Formula	Symmetry	Case	Method	Result
SrRuFeGe2	I-4m2	neutral iron monovacancy (V_Fe), supercell size: 25 atoms	r2SCAN+rVV10	DOS near E<sub>F</sub> (about ±0.4 eV) 0.490 states/eV per atom; electron spin polarization in an energy window around E<sub>F</sub> -16.71 %; total spin moment per cell 9.361 μ_B; highest spin moment of any atom 2.713 μ_B
Cd<sub>2</sub>ZnSSe<sub>2</sub>	P3m1	-	r2SCAN	lattice constant a 4.149 angstrom; unit cell dimension c 20.62 angstrom